* Rb2CuCr4O14·2H2O (P-1): r2SCAN elastic constant (C44) 8.9 GPa, elastic constant (C55) 8.7 GPa, elastic constant (C66) 12.3 GPa, elastic constant (C14) 0.7 GPa, elastic constant (C15) 1.2 GPa, elastic constant (C16) 5.7 GPa
* La4CoRu3Si4 (P-4m2, no. 115): r2SCAN elastic constant (C11) 181 GPa, elastic constant (C12) 69.3 GPa, elastic constant (C13) 34.4 GPa, elastic constant (C33) 58.7 GPa, elastic constant (C44) 26.1 GPa, elastic constant (C66) 98.5 GPa